DFT results

Compound & Space group & Case & Method & Remark & Result \\
\hline
Ge(TeO3)2 & P21/c & - & r2SCAN & - & average second-order on-site IFC of Ge atoms 427 N/m; average second-order on-site IFC of Te atoms 472 N/m; average second-order on-site IFC of O atoms 249 N/m \\
CuBa2O2F & No. 166 & hole transport & HSE06 + spin-orbit coupling & The holes are so heavy that they may hop rather than move in bands, which the calculation assumes & Seebeck coefficient at 600 K and a carrier concentration of 1e+18 cm⁻³ 882 μV K⁻¹; Seebeck coefficient at 600 K and a carrier concentration of 1e+19 cm⁻³ 683 μV K⁻¹; Seebeck coefficient at 600 K and a carrier concentration of 1e+20 cm⁻³ 485 μV K⁻¹; Seebeck coefficient at 600 K and a carrier concentration of 1e+21 cm⁻³ 285 μV K⁻¹ \\
CuHfSi2 & No. 129 & - & PBEsol + spin-orbit coupling & - & electrical resistivity at 300 K 20.0 micro-ohm cm \\
Li2ThP2 & P-3m1 & - & r2SCAN & - & maximum phonon frequency 429 cm-1; maximum longitudinal phonon frequency at the Gamma point 428 cm-1; ⟨ωph⟩ 242 cm-1; first-moment Debye temperature 464 K; width of the largest phonon bandgap 31 cm-1; phonon zero-point energy EZP 44.9 meV/atom \\
VZr11O24 & No. 1 & - & r2SCAN+U & - & ferroelectric switching barrier (upper bound) 201 meV/atom \\
Zn2SiO5 & No. 44 & evaluated at temperature T = 600 K & r2SCAN & - & median phonon mean free path for heat conduction 25 nm; median phonon group velocity (heat-carrying modes) 2.8 km/s; median phonon scattering time for heat-carrying modes 6.3 ps \\
Ir2Co3 & No. 12 & - & r2SCAN & - & wavenumber shift per unit pressure of the highest-lying mode 1.7 cm-1/GPa; Grüneisen parameter of the highest-frequency mode 1.54; minimum of −∂ln ωi/∂ln V over modes with ωi ≥ 50 cm-1 -1.2; bulk modulus B 207 GPa \\
Cd2SnO4 & Pbam & - & r2SCAN + spin-orbit coupling & The undoped crystal's own electrons and holes change the coefficient by 10 μV/K or more up to 10¹⁸ per cm³ at 900 K, and the second set's often at heavier doping and lower temperature too. Those values hang on the gap, and on giving electrons and holes the same relaxation time. r2SCAN usually makes a gap too narrow. HSE06 gives these bands a gap of 2.05 eV & S_undoped(900 K) -528 μV K⁻¹ \\